At the scalar-relativistic CCSD(T) level, the isolated neutral Cr–Nb diatomic system (ΔE = E<sub>pair</sub> − ΣE_atom, lowest electronic state identified) (remark: not checked against measurements) shows an interatomic potential energy U(r) at r = 0.8 Å of 293.1 eV, an interatomic potential energy U(r) at r = 0.9 Å of 166.0 eV, an interatomic potential energy U(r) at r = 1 Å of 95.39 eV, an interatomic potential energy U(r) at r = 1.1 Å of 54.54 eV, an interatomic potential energy U(r) at r = 1.2 Å of 30.04 eV and an interatomic potential energy U(r) at r = 1.3 Å of 15.23 eV.
According to rev-vdW-DF2//r2SCAN+rVV10, the reaction Ru(tmm)(CO)3 → Ru(tmm)(CO)2* + CO (Ru(tmm)(CO)3 = tricarbonyl(trimethylenemethane)ruthenium) on hydroxylated monoclinic ZrO<sub>2</sub>(-111) with 4.5 bridging OH nm⁻² (A = 1.33 nm² per cell) (remark: r2SCAN+rVV10 missed its lab check on barriers) has an activation barrier from the adsorbed state of 1.51 eV and an E<sub>TS</sub> relative to the separated reactants of 0.92 eV.
At the DFT (PBEsol) level, wurtzite AlN with Mg on 8.33% of the cation sites and Hf on 8.33% of the cation sites ((0001) film at 0% biaxial strain, one quasi-random Al40Mg4Hf4N48 cell, single domain) (remark: not checked against measurements) shows an elastic modulus C11 of 333 GPa, an elastic modulus C12 of 138 GPa, an elastic modulus C13 of 115 GPa, an elastic modulus C33 of 278 GPa and an elastic modulus C44 of 100 GPa.
At the DFT (r2SCAN) level, a single Ba atom inserted into an amorphous SiN:H network with 20 at.% H (charge: 0, configurational average over supercells) (remark: the glass is a bond-switching model) shows a Bader charge of Ba at the migration saddle point of 1.52 e, a total spin magnetic moment at the top of the migration barrier of 0 Bohr magnetons, a distance between Ba and the closest neighboring atom in the activated state of migration of 2.32 Å and a transition-state strain energy of the glass matrix for migration of 7.50 eV.
According to HISS, V_O near the Al<sub>2</sub>O<sub>3</sub>/Al<sub>0.25</sub>Ga<sub>0.75</sub>N(0001) interface (4.8 Å into amorphous Al<sub>2</sub>O<sub>3</sub> from interface 1 (Ga face, (0001), of Al<sub>0.25</sub>Ga<sub>0.75</sub>N), site bonded to 3 Al) (remark: one site in one model; a nearby site is lower; a lower state of another sort isn't counted; not converged with the cell's size; a lower structure may be missing; the same calculation in HSE06 missed its lab check) has an effective electron correlation energy, U_eff, of the defect in charge state +1 of 0.19 eV.
According to LAK ΔSCF on r2SCAN geometries, a Ga atom (neighbours O at 1.80, 1.80, 1.85 and 1.91 Å; nearest metal Zn at 2.98 Å; 2.42 Å from the defect) at interstitial H (charge +1; as a hydroxyl; nearest metals Ga at 2.4 Å, Zn at 2.5 Å, Ga at 3.2 Å, In at 3.3 Å and In at 3.6 Å) in amorphous In-Ga-Zn oxide (In:Ga:Zn = 1:1:2) (remark: not checked against measurements; a learned potential made the glass; without the cell's charged background, about 0.2 eV higher per unit of positive charge) has a Ga 2p chemical shift in binding energy, referenced to the average of all Ga sites in the defect-free film of 0.14 eV.
At the B2GP-PLYP-D3(BJ)//ωB97X-D3(BJ) level, the gas-phase dissociative electron attachment e⁻ + InMe2(SiCl3) → InMe(SiCl3)⁻ + CH3 (remark: not checked against measurements) shows a thermochemical threshold at 0 K of 0.16 eV.
According to CCSD(T)//ωB97X-D3(BJ), the gas-phase ion-pair formation e⁻ + RhMeF → RhMe⁺ + F⁻ + e⁻ (remark: not checked against measurements; spin-contaminated) has a thermochemical threshold at 0 K of 8.36 eV.